DFT results

- ScNi2B2C (I4/mmm, no. 139): PBEsol E_form -0.53 eV per atom
- (101) Rb2PoCl6 surface (I4/m, no. 87), 17.9 Å thick film: BEEF-vdW (remark: doubtful: it includes the strain energy of another functional's geometry) surface energy per unit area 0.13 J/m²
- SnGe2SiTe8 (P-4): r2SCAN (remark: doubtful: it relaxed to a cell whose proportions differ from the given one's by over 8%) orientationally averaged effective hole mass (harmonic average) 0.416 mₑ
- In7GaAsSb7 (Cm, no. 8), neutral arsenic-on-indium antisite (site 7 of 7), 48-atom supercell, referenced to the pure elements: r2SCAN E_form 1.56 eV
- V2FeS4 (C2/m, no. 12): TM (remark: doubtful: it includes the strain energy of another functional's geometry) V3S4–Fe3S4 mixing energy (C2/m endmembers as reference) 29.86 meV/atom
- HfZrGe2 (Pmc2_1, no. 26), lead at the germanium position (next to 2 Ge, 4 Hf and 3 Zr), sublattice concentration 1/16: r2SCAN electronic DOS in a window of about ±0.4 eV centered on the Fermi energy 0.293 states/eV per atom
- Zn8InGa3Mg4 (P-1): LDA electronic DOS in a window of about ±0.4 eV centered on the Fermi energy 0.325 states/eV per atom
- AlZrTaO6 (P4_2nm, no. 102): PBEsol orientationally averaged effective hole mass (harmonic average) 1.962 mₑ, polycrystalline shear modulus in the Voigt-Reuss-Hill approximation 110.4 GPa, modulus of elasticity (Hill average) 283.8 GPa, C11 287.7 GPa, C12 185.5 GPa
- ScHfIr2, thin film exposing the (100) face, ~9 Å slab cut parallel to {110} of the cubic parent structure, with Cu occupying the outermost Ir sites: r2SCAN (remark: doubtful) electronic DOS in a window of about ±0.2 eV centered on the Fermi energy 0.799 states/eV per atom
- Ag3Cu3P2S8 (P1, no. 1), zinc at the copper position (site 2 of 3), sublattice concentration 1/6: DD-r2SCANH calculated occupied-unoccupied gap 1.202 eV, net spin magnetic moment per cell 1 Bohr magnetons, highest spin magnetic moment among all atomic sites 0.238 Bohr magnetons
- ScAuZn (P-62m): PET-MAD-S 1.6 (machine-learned potential) bulk modulus B 100 GPa
- KHBrI (Pm, no. 6), neutral interstitial potassium, simulation box of 48 atoms: LDA calculated widest gap in the density of states around EF 3.548 eV, calculated occupied-unoccupied gap 0.000 eV
- Hf2SSe3 (P2/m, no. 10): HSE06+D3 effective mass of electrons 0.47 mₑ
- (110) FeCoNi3 surface (I4mm, no. 107), 6.9 Å thick film: LDA net magnetization 1.25 μ_B/atom
- TiW2Al5 (P4/mmm), neutral Ti vacancy, 32-atom cell, from the pure elements: PBEsol E_form 1.53 eV
- (110) LaTa2Fe3 surface (P4/mmm, no. 123), 6.4 Å thick film: HSE06 workfunction 3.59 eV